We ran PBEsol on r2SCAN geometries on a rhenium atom occupying a ruthenium lattice site in intermetallic Ru2Al3 in I4/mmm (remark: not checked against measurements) and found that its solution energy (against bulk Re and bulk Ru) is 1.79 eV.
When magnesium at an interstitial site in Nb4N3 (niobium nitride) in I4/mmm is calculated with PBEsol on r2SCAN geometries (remark: not checked against measurements), the solution energy (against bulk Mg) is 6.78 eV.
We ran RPBE on r2SCAN geometries on a zirconium atom occupying a tungsten lattice site in WN (tungsten nitride) in Pm-3m (remark: not checked against measurements) and found that its solution energy (against bulk Zr and bulk W) is -0.80 eV.
When a substitutional antimony dopant in Os in P6_3/mmc is calculated with DFT-r2SCAN (remark: not checked against measurements), the solution energy (against bulk Sb) is 2.41 eV.
We ran DFT-r2SCAN on vanadium at an interstitial site in Mo2C (molybdenum carbide) in Pbcn (remark: not checked against measurements) and found that its solution energy (against bulk V) is 3.96 eV.
We ran DFT-r2SCAN on interstitially incorporated Pt in amorphous Ni50Zr50 (starting positions at the largest voids, after relaxation, mean over sites) (remark: not checked against measurements; a learned potential made the glass) and found that its solution energy (against bulk Pt) is -1.63 eV and its solution energy at the easiest hop's saddle (against bulk Pt) is -0.59 eV.
When He bound to the N vacancy in TiAlN2 (titanium aluminum nitride) in I4_1/amd (He surrounded by 2 Ti + 1 Al + 3 N, incl. vacancy formation, μ_He from gaseous He, μ_N of the removed atom from elemental N) is calculated with PBEsol on rescaled r2SCAN geometries (remark: not checked against measurements), the solution energy (without zero-point energy) is 7.33 eV and the solution energy (with zero-point energy from r2SCAN) is 7.46 eV.
When one N2 molecule in Al3O3N in non-crystalline form (min.-energy site, 1 cell, d(center–nearest atom) = 2.11 Å in pristine glass, min. contact d(N···Al) = 2.33 Å) is calculated with PBE0-D3(BJ) on r2SCAN+rVV10 geometries (remark: not checked against measurements; a learned potential made the glass; for the intact gas, which may also react with the glass), the solution energy (from the free gas, negative if bound) is 2.32 eV.
We ran r2SCAN+rVV10 on r2SCAN geometries on an additional Mo atom in BPSG containing three B and two P atoms for every 14 Si atoms (in charge state +3, E_F = (E_VBM + E_CBM)/2, averaged over the most favourable site per cell) (remark: not checked against measurements; the glass is a bond-switching model) and found that its solution energy (against bulk Mo) is 6.50 eV and its solution energy (against a free Mo atom) is 0.52 eV.
When interstitial Y in Ta5N6 in P63/mcm is calculated with RPBE on r2SCAN geometries (remark: not checked against measurements), the solution energy (against bulk Y) is 0.30 eV.
We ran RPBE on rescaled r2SCAN geometries on C at a vacancy trap site in Ag in Fm-3m (C neighboring 6 Ag, incl. vacancy formation, μ_C from CH4 with H2 as product) (remark: not checked against measurements; a site further from the vacancy may bind it more) and found that its solution energy (without zero-point energy) is 5.99 eV and its solution energy (with zero-point energy from r2SCAN) is 5.42 eV.
We ran DFT-r2SCAN on interstitially incorporated Ag in amorphous La2Si2O7 (for q = 0, averaged over cells with only the lowest-energy site of each counted) (remark: not checked against measurements; a learned potential made the glass; the glass settled further in some cells) and found that its solution energy (against bulk Ag) is 2.45 eV and its solution energy (against a free Ag atom) is -0.42 eV.
When He bound to the Al vacancy in intermetallic AuAl2 in Fm-3m (He in V_Al (7 Al, 6 Au nearby), solution energy with vacancy formation, μ_He = He gas, μ_Al = elemental Al) is calculated with r2SCAN+rVV10 on rescaled r2SCAN geometries (remark: not checked against measurements; a site further from the vacancy may bind it more), the solution energy (without zero-point energy) is 3.03 eV and the solution energy (with zero-point energy from r2SCAN) is 3.11 eV.
When an osmium atom occupying a silicon lattice site in Ti5Si3 (titanium silicide) in P6_3/mcm is calculated with PBEsol on r2SCAN geometries (remark: not checked against measurements), the solution energy (against bulk Os and bulk Si) is 2.03 eV.
We ran PBEsol on r2SCAN geometries on a tin atom occupying a niobium lattice site in NbSi2 (niobium silicide) in P6_222 (chemical-potential range limited by precipitation of the pure elements or by vacancies forming spontaneously, without other compounds as competing phases) (remark: not checked against measurements) and found that its solution energy (Nb-rich, Sn from bulk Sn) is 5.07 eV and its solution energy (Si-rich, Sn from bulk Sn) is 3.09 eV.
We ran RPBE on r2SCAN geometries on iron at an interstitial site in W in Pm-3n (remark: not checked against measurements) and found that its solution energy (against bulk Fe) is 4.62 eV.
When zinc at an interstitial site in Ta4N3 (tantalum nitride) in I4/mmm (defect rock salt, vacancies ordered) is calculated with optB86b-vdW on r2SCAN geometries (remark: not checked against measurements), the solution energy (against bulk Zn) is 4.13 eV.
When a bismuth atom occupying an aluminum lattice site in intermetallic CuAl2 in I4/mcm (chemical-potential range limited by precipitation of the pure elements or by vacancies forming spontaneously, without other compounds as competing phases) is calculated with optB86b-vdW on r2SCAN geometries (remark: not checked against measurements), the solution energy (Cu-rich, Bi from bulk Bi) is 1.06 eV and the solution energy (Al-rich, Bi from bulk Bi) is 1.30 eV.
When Ir on N's site in TaN in P-6m2 (rich limits set by the pure elements or spontaneous vacancies, ignoring other compounds) is calculated with optB86b-vdW on r2SCAN geometries (remark: not checked against measurements), the solution energy (Ta-rich, Ir from bulk Ir) is 7.59 eV and the solution energy (N-rich, Ir from bulk Ir) is 10.26 eV.
We ran DFT-r2SCAN on Pd on Si's site in Mo3Si in Pm-3n (remark: not checked against measurements) and found that its solution energy (against bulk Pd and bulk Si) is 1.54 eV.
We ran RPBE on r2SCAN geometries on a magnesium atom occupying a ruthenium lattice site in intermetallic RuTi in Pm-3m (remark: not checked against measurements) and found that its solution energy (against bulk Mg and bulk Ru) is 2.12 eV.
We ran r2SCAN+rVV10 on rescaled r2SCAN geometries on bromine at an interstitial site in intermetallic RhAl in Pm-3m (energetically preferred site, Br with 2 Al and 4 Rh neighbors, HBr as the Br source, H2 released) (remark: not checked against measurements; the small cell strains the interstitial, raising its energy) and found that its solution energy (without zero-point energy) is 9.97 eV and its solution energy (with zero-point energy from r2SCAN) is 9.99 eV.
We ran DFT-r2SCAN on Cd on Mo's site in MoP in P-6m2 (remark: not checked against measurements) and found that its solution energy (against bulk Cd and bulk Mo) is 3.70 eV.
When P bound to the Ni vacancy in Ni3Si (nickel silicide) in Pm-3m (11 Ni and 1 Si around P, one Si hop giving V_Si + Si_Ni, vacancy E_f included, P uptake from PH3 with H2 evolution, removed Ni relative to its elemental phase) is calculated with PBEsol on rescaled r2SCAN geometries (remark: not checked against measurements), the solution energy (without zero-point energy) is 0.18 eV and the solution energy (with zero-point energy from r2SCAN) is -0.01 eV.
We ran optB86b-vdW on r2SCAN geometries on a substitutional yttrium dopant in Re in P6_3/mmc (remark: not checked against measurements; may not be converged with the cell's size) and found that its solution energy (against bulk Y) is 2.65 eV.
We ran DFT-r2SCAN on a sodium atom occupying a silicon lattice site in RhSi (rhodium silicide) in Pnma (remark: not checked against measurements) and found that its solution energy (against bulk Na and bulk Si) is 3.27 eV.
We ran DFT-r2SCAN on interstitial V in TiN in Fm-3m (remark: not checked against measurements) and found that its solution energy (against bulk V) is 8.10 eV.
We ran optB86b-vdW on r2SCAN geometries on Pt on Mo's site in Mo2N in I41/amd (remark: not checked against measurements; the host's order may not be its lowest; the perfect host can distort, which makes this less sure; may not be converged with the cell's size) and found that its solution energy (against bulk Pt and bulk Mo) is 1.15 eV.
When N bound to the C vacancy in V2AlC (vanadium aluminum carbide) in P6_3/mmc (N coordinated by 6 V, vacancy formation energy included, N from NH3 releasing H2, removed C referenced to elemental C) is calculated with PBEsol on rescaled r2SCAN geometries (remark: not checked against measurements), the solution energy (without zero-point energy) is -0.22 eV and the solution energy (with zero-point energy from r2SCAN) is -0.62 eV.
When osmium at an interstitial site in NbB2 (niobium boride) in P6/mmm is calculated with optB86b-vdW on r2SCAN geometries (remark: not checked against measurements; it pushes an atom of B off its site), the solution energy (against bulk Os) is 7.42 eV.
We ran optB86b-vdW on r2SCAN geometries on a beryllium atom occupying an aluminum lattice site in intermetallic PtAl2 in Fm-3m (remark: not checked against measurements) and found that its solution energy (against bulk Be and bulk Al) is 1.18 eV.
When an extra Sn atom in amorphous Ti38B25N37 (relaxed from the largest voids, mean over sites) is calculated with RPBE on r2SCAN geometries (remark: not checked against measurements; a learned potential made the glass), the solution energy (against bulk Sn) is 1.97 eV.